tetragonal NpIr₂Si₂ (P4/nmm, #129), neutral iridium-on-neptunium antisite (IrNp), 40-site supercell; GGA-PBEsol (remark: not the ground state); N(E) within ~0.4 eV of E_F 1.457 states/eV per atom; DOS spin polarization near E_F 66.43 %; net spin magnetisation per cell 24.18 μB; maximum local spin moment 3.410 μB
Au7AgIn6Sn2 (Pmm2); GGA-PBEsol; lattice constant a 3.640 angstrom; lattice parameter b 8.651 angstrom; c 10.50 angstrom